DFT results

Within DFT-r2SCAN, ZnPdY4 (F-43m) is found to have a current spin polarisation (positive for majority spin) of 0.00 %, a minimum directional plasma frequency of 1.51 eV, a max. eigenvalue of the ωp tensor of 1.51 eV, a resistivity–MFP product of 38.4 10⁻¹⁶ Ω m², a ρλ along the best axis of 38.4 10⁻¹⁶ Ω m² and a resistivity × electron MFP, worst axis of 38.4 10⁻¹⁶ Ω m².
Within DFT-r2SCAN, Pd3La2Si (Pmm2) is found to have an electrical resistivity due to phonon scattering at room temperature in the direction of highest conductivity (r²SCAN plus any spin-orbit coupling correction) of 56.54 uOhm cm.
Within r2SCAN+U, NiMnF6 (R-3) is found to have a bulk elastic modulus of 40 GPa.
Nb2AcCsO7 (P4/mmm) (temperature: 300, mass of: Ac, mass: 138.9) was studied in Boltzmann equation in r2SCAN, with Ac's mass set to 138.9, where its share of κ_lat due to interband phonon tunnelling at room temperature (r2SCAN, Boltzmann equation, mass substitution on one element) equals 14.10 %, its four-phonon contribution to the total scattering rate of heat-carrying phonons at room temperature with one element's mass modified (BTE, r2SCAN) equals 13.9 %, its Λ50 at room temperature (phonon BTE, r2SCAN, mass of one element changed) equals 3.1 nm, its κL along a at room temperature (BTE, r2SCAN, one element's mass modified) equals 3.92 W/(m·K), its κL along b at room temperature (r2SCAN, phonon BTE, modified mass for one element) equals 3.92 W/(m·K) and its c-axis lattice thermal conductivity at room temperature from the Boltzmann transport equation in r2SCAN with the atomic mass of one element altered equals 0.93 W/(m·K).
Within Boltzmann equation in r2SCAN+rVV10, arsenopyrite-type cobalt diantimonide (temperature: 300) is found to have a mean phonon Γ/ω at room temperature (r2SCAN BTE) of 0.48 % and a r2SCAN BTE coherent share of κ_lat at room temperature of 0.88 %.
a (1 0 2)-oriented Au2Mg3Tm surface (Pmc2_1) was studied in DFT-r2SCAN, where its E_surf equals 0.94 J m⁻².
Within PBEsol, on the structure from r2SCAN, of the electrons alone, at long wavelengths, FeSi-type osmium monosilicide (P2_13) is found to have a PBEsol refractive index of 4.929 and a PBEsol birefringence of 0.000.
Within DFT-r2SCAN, NbBa3As3O (Pnma) is found to have an enthalpy of formation of -1.70 eV atom⁻¹.